Simulation summary

| crystal | symmetry | case | method | remark | result |
|---|---|---|---|---|---|
| hexagonal gallium nitride | - | Ga-on-N antisite (Ga_N), charge -1, spin 1/2, about Cs symmetry, nucleus: N with 4 Ga at 1.91 to 1.98 Å, 3.27 Å from the atom with the most spin | r2SCAN on HSE06 geometries | - | ¹⁴N quadrupole coupling constant e²qQ/h -0.76 MHz; atomic spin population (Voronoi partitioning) 0.035 electrons |
| the reaction Ti(NH3)Cl4* → TiCl4* + NH3* on N/Ti-terminated TiN(100) | - | - | harmonic transition-state theory on optB88-vdW//rev-vdW-DF2 | the same calculation in rev-vdW-DF2 missed its lab check on barriers; a lower minimum than the products' lies just after the saddle; only an estimate, as no saddle converged | base-10 logarithm of the per-site reverse rate constant in s⁻¹ at 300 °C and unit coverages 8.0 |
| InGaZnO₄ (IGZO) | P2/m | Zn-site Al adjacent to a Zn vacancy defect (Al_Zn–Vac_Zn), host with row-type Ga–Zn order, defect in charge state q = -1 | DFT (r2SCAN) | such values missed their lab check | initial-state chemical shift of the O 1s binding energy with respect to the defect-free host, averaged over 2 atoms located 4.3 Å from the center of the defect -0.54 eV |
| gas-phase dissociation TiCpBr → TiCp + Br | - | - | r2SCAN-D4//ωB97X-D3(BJ) | not checked against measurements; a ground state's spin is unsure | 0 K bond dissociation energy 4.92 eV |
| lone tungsten atom on a free-standing one-layer 1T-TiS₂ membrane with one missing S atom in the top face | - | - | rev-vdW-DF2 on r2SCAN+rVV10 geometries | the same calculation in r2SCAN+rVV10 missed its lab check; a lower path may be missing; the highest hop lies on one face, not in the crossing | penetration transition-state energy vs. free atom -4.60 eV; ΔE_TS for passing through the sheet (ref. adatom on pristine sheet) 1.53 eV |
| fcc Ir(111) under a monolayer of hexagonal BN | - | slab cell with in-plane area A = 102 Å^2 | LAK + Boltzmann transport | the same calculation in r2SCAN missed its lab check | complement of the specularity parameter, 1 - p (0 for specular scattering) 0.490; dρ/d(1/t) per surface in the thick-film limit 2.90 μΩ cm nm |
| unimolecular decomposition PO(OH)⁻ → O + P(OH)⁻ in vacuum | - | - | ωB97M-V//ωB97X-D3(BJ) | not checked against measurements | energy of dissociation at 0 K 6.84 eV |
| gaseous Zn(OEt)2 | - | name: diethoxozinc | ωB97M-V//ωB97X-D3(BJ) | - | Zn(4s) character of the attached electron's orbital at the anion's equilibrium geometry 54 %; O(2p) character of the attached electron's orbital at the anion's equilibrium geometry 15 %; residual weight of the relaxed anion's extra-electron orbital after projecting out the occupied free-atom shells 24 %; root-mean-square orbital radius r_rms of the excess electron (relaxed anion) 2.0 angstrom |
| amorphous In-Ga-Zn oxide (In:Ga:Zn = 4:2:3) | - | O atom (bonded to 2 In and 2 Zn; 3.04 Å from the defect) at interstitial H (charge +1; as a hydroxyl; nearest metals In at 2.6 Å, In at 2.7 Å, Zn at 2.9 Å, In at 3.2 Å and In at 3.3 Å) | DFT (r2SCAN) | not checked against measurements; a learned potential made the glass; without the cell's charged background, about 0.2 eV higher per unit of positive charge; with the core hole its sign may differ | initial-state O 1s binding energy relative to the average for oxygen in the defect-free film 0.50 eV; ΔE_B(O 1s, initial state) with respect to the same site in the defect-free cell 0.35 eV |
| otherwise H-terminated Si(001)-(2×1) with nonrebonded SB steps | - | reaction SiH2(g) → SiH2* (addition to dangling bonds; the Si atom bridges the two sites) at two neighbouring atoms of a step's edge (bare Si and bare Si), periodic surface cell, 4.73 nm² | rev-vdW-DF2//r2SCAN+rVV10 | r2SCAN+rVV10 missed its lab check on barriers; a barrierless path may exist; a spin crossing wasn't calculated; its electronic state is in doubt | E_a (relative to the adsorbed state) 0.02 eV |
| vacant O site in amorphous In–Ga–Zn oxide (In:Ga:Zn = 3:1:2) | - | O site with 2 In + 1 Ga neighbours, averaged over 3 sites, E_F = CBM, ½O₂ reference | hybrid DFT (HSE06) | a learned potential made the glass; not checked against measurements | defect formation energy E^f[X^q] for q = +2 2.52 eV |
| near-interface oxygen vacancy in a-HfO₂/a-InGaZnO₄ | - | 0.1 Å into the amorphous InGaZnO4 from interface 2, total charge 0, reaction: the O vacancy + H2 → 2 H on its cations | r2SCAN+rVV10 | one path at one site in one model; not checked against measurements | ΔE_TS vs. neutral site + H₂(g) 0.67 eV; E_FS − E(site⁰) − E(H₂, gas) 0.27 eV |
| ZrSiO4 | I41/amd | vacancy of Si, charge -3, spin 1/2, about Cs symmetry | DD-PBE0 on HSE06 geometries | this charge is never the stable one | net spin magnetization summed over all O sites 1.00 electrons; net spin magnetization summed over all Si sites 0.01 electrons; net spin magnetization summed over all Zr sites -0.01 electrons |
| intermediate in the aqueous oxidation of the Ge-Ge bond of GeH(GeH3)F-GeH3 (a cluster model of germanium) by HO2⁻ | - | 3 further explicit waters, etchant at 1 mol/L, multistep oxidation; at this point: adduct | ωB97M-V/SMD//B3LYP-D4 | - | Ge(central)–Ge(leaving) Wiberg index 0.96; IAO net charge q(Ge) of the central atom 0.59 e; intrinsic atomic orbital (IAO) charge of the departing germanium 0.26 e; Wiberg bond index (WBI) for the new Ge-O bond 0.45 |
| an extra Na atom in hydrogenated amorphous silicon carbonitride (SiCN:H) with 39% H | - | mean over cells' lowest sites | r2SCAN+rVV10 on r2SCAN geometries | not checked against measurements; the glass is a bond-switching model; charge or spin leaves the guest in some cells | charge-state transition level (1+/0) referenced to the VBM 2.80 eV |
| the reaction CH3C(O)2CHC(CH3)O* → CH3C(CH)O* + CH3C(O)O* on Ru(0001) | - | - | rev-vdW-DF2 | not checked against measurements | reaction energy with each species adsorbed separately -1.09 eV |
| intermediate in the aqueous cleavage of the Si-H bond of SiH(SiH3)2-H (a cluster model of silicon) by HF2⁻ with NH4⁺ | - | 3 further explicit waters, etchant at 1 mol/L, its parts already together, associative path; at this point: adduct | ωB97M-V/SMD//B3LYP-D4 | - | Si–H(leaving group) Wiberg bond index 0.91; IAO net charge q(Si) of the central atom 0.47 e; intrinsic atomic orbital (IAO) charge of the departing hydrogen -0.17 e; Wiberg bond index (WBI) for the new Si-F bond 0.25 |
| decomposition of adsorbed CHCHCHCCH to adsorbed CHCHCCH and adsorbed CH on Al-terminated θ-CuAl₂(001) | - | - | harmonic transition-state theory on RPBE//rev-vdW-DF2 | - | log10 k_fwd (s⁻¹) at 200 °C -0.3; log10 k_fwd (s⁻¹) at 300 °C 2.0; log10 k_fwd (s⁻¹) at 400 °C 3.6; base-10 logarithm of the per-site reverse rate constant in s⁻¹ at 300 °C and unit coverages 1.6 |
| otherwise H-covered 4H-SiC(000-1) | - | reaction SiH2(g) + CH3* → CH2(SiH3)* (insertion in a surface bond) at a surface C atom, a neighbouring C bears H, 0.98 nm² cell | r2SCAN+rVV10 | - | d(Si-C) of the new bond, product 1.88 angstrom; d(Si-H) of the new bond, product 1.49 angstrom |
| surface reaction MoO₂(CH₃)Br_ads → MoO₂Br_ads + CH₃_ads over Mo(111) | - | - | harmonic transition-state theory on optB88-vdW//rev-vdW-DF2 | the same calculation in rev-vdW-DF2 missed its lab check on barriers | log10 k_fwd (s⁻¹) at 200 °C 12.7; log10 k_fwd (s⁻¹) at 300 °C 12.8; log10 k_fwd (s⁻¹) at 400 °C 12.8; base-10 logarithm of the per-site reverse rate constant in s⁻¹ at 300 °C and unit coverages 9.5 |
| reaction Rh(CH2CHCHCH2)(Cp)* + O* → Rh(CH2CHCCH2)(Cp)* + OH* on Rh(211) | - | - | harmonic transition-state theory on r2SCAN+rVV10//rev-vdW-DF2 | the same calculation in rev-vdW-DF2 missed its lab check on barriers; the slab's lower magnetic state isn't used | log10(k_f/s⁻¹) at 200 °C, per site at unit coverages 0.3; log10(k_f/s⁻¹) at 300 °C, per site at unit coverages 2.4; log10(k_f/s⁻¹) at 400 °C, per site at unit coverages 3.9; base-10 logarithm of the per-site reverse rate constant in s⁻¹ at 300 °C and unit coverages -5.8 |
| formation of Al(CH₃CH(CH₂)CH₃)(Cp)* and CH₃CH(CH₂)CH₃* from Al(CH₃CH(CH₂)CH₃)2(Cp)* on RhAl(110) terminated by both Al and Rh atoms | - | - | harmonic transition-state theory on RPBE//rev-vdW-DF2 | - | log10 k_fwd (s⁻¹) at 200 °C 8.1; log10 k_fwd (s⁻¹) at 300 °C 8.8; log10 k_fwd (s⁻¹) at 400 °C 9.3; base-10 logarithm of the per-site reverse rate constant in s⁻¹ at 300 °C and unit coverages 5.0; log10 of the reactive uptake coefficient per gas-surface collision at T = 300 °C -10.5 |
| AlN (aluminum nitride) | P6₃mc | ordered alloy with scandium at a site fraction x = 1/8 on the aluminum sublattice, B4 parent lattice, cell formula Al₇ScN₈, cell symmetry P3m1, total charge 0, shear plane (101̄0), shear direction [1̄21̄0], all other stresses zero | DFT (r2SCAN) | - | ΔV/V_0 at shear strain γ = 21% -2.6 %; ΔV/V_0 at shear strain γ = 24.5% -3.7 % |
| cubic tantalum carbide | - | Ta-site Sc (Sc_Ta) | DFT (PBEsol) | not checked against measurements | ΔE_f at a hydrostatic volume change ΔV/V_0 = -1.5% 33 meV; ΔE_f at a hydrostatic volume change ΔV/V_0 = +1.5% -37 meV; formation energy shift under -2% in-plane biaxial strain on (001) 51 meV; formation energy shift under +2% in-plane biaxial strain on (001) -94 meV; change in defect formation energy at -1% strain under uniaxial stress along [100] 14 meV; change in defect formation energy at +1% strain under uniaxial stress along [100] -21 meV |
| gaseous GeH2(OH)2 | - | name: dihydroxygermane | ωB97M-V//ωB97X-D3(BJ) | - | energy of the relaxed cation relative to the cation at the neutral geometry -0.78 eV |
| a-InGaZnO (In:Ga:Zn = 1:4:1) | - | O atom (bonded to 2 Ga and 1 Zn; 2.72 Å from the defect) at interstitial H (charge -1; as H on metal; nearest metals Ga at 1.6 Å, Ga at 2.9 Å, Ga at 3.1 Å, In at 3.2 Å and In at 3.2 Å) | LAK on r2SCAN geometries | such values missed their lab check; a learned potential made the glass; usually not the lowest form at this charge; includes a lasting rearrangement of the glass | C_Q(¹⁷O) 4.08 MHz |
| NH₃-mediated Si–Ge bond hydrolysis in Si(GeH₃)(OH)₂–GeH₃ (SiGe cluster model) in water | - | 3 extra explicit H2O, [etchant] = 1 M, associative pathway | ωB97M-V/SMD//B3LYP-D4 | this method missed its lab check | ΔG_RC relative to isolated reactants (T = 25 °C) 13.7 kJ mol⁻¹; ΔG of the first intermediate (adduct) vs. separated reactants at 25 °C 57.1 kJ mol⁻¹; Gibbs free energy of the second intermediate (bond cleaved, new group on the central atom) relative to the separated reactants at 25 °C -3.1 kJ mol⁻¹; free energy of the H-transfer transition state TS3 relative to the isolated reactants at 25 °C 14.6 kJ mol⁻¹; ΔG_PC relative to isolated reactants (T = 25 °C) -79.2 kJ mol⁻¹ |
| H₃O⁺-assisted hydrolysis of Si(OH)₃–OSi(OH)₃ (a cluster mimicking SiO₂) at the Si–O bond in water | - | 4 extra explicit H2O, [etchant] = 1 M, associative pathway | ωB97M-V/C-PCM//B3LYP-D4 | this method missed its lab check; the change with temperature is unreliable; probably too high, as the hydronium must stay beside the bond | log10 of the Eyring rate constant per bond (s⁻¹) at 80 °C and 1 M etchant -1.0; log10 of the Eyring rate constant per bond (s⁻¹) at 160 °C and 1 M etchant -0.4 |
| Ir (iridium) | Fm3̄m | (111) coherent twin boundary, 2% biaxial tensile strain in the plane | RPBE on r2SCAN geometries | not checked against measurements | fault energy per unit area 142 mJ/m² |
| Ca₂Zn₃Sn₆ | Cmcm | after r2SCAN structural relaxation, unit cell with c < a < b | DFT (PBEsol) | - | ballistic conductance per unit area across the (111) plane 0.261 ×10¹⁵ S/m² |
| the gas-phase dissociative electron attachment e⁻ + HfCl4(PH3) → HfCl3(PH3) + Cl⁻ | - | - | B2GP-PLYP-D3(BJ)//ωB97X-D3(BJ) | not checked against measurements | thermochemical reaction threshold ΔE(0 K) 1.64 eV |
| gas-phase DEA channel GeH₂(CH=CH2) + e⁻ → C₂H₃⁻ + GeH₂ | - | - | ωB97M-V//ωB97X-D3(BJ) | not checked against measurements | thermochemical reaction threshold ΔE(0 K) 1.79 eV |